| Formula | Symmetry | System | Theory | Nearest-neighbour distance dNN of Mn (neighbour: N), charge -1 [Å] | off-center displacement of Mn (charge state -1) [Å] |
|---|---|---|---|---|---|
| ScAl7N8 | Cm, No. 8 | Mn(Al), ordered-alloy cell, site 2a, N coordination number 4, mean interatomic distance to these N atoms 1.91 Å | HSE06 | 2.05 | 0.04 |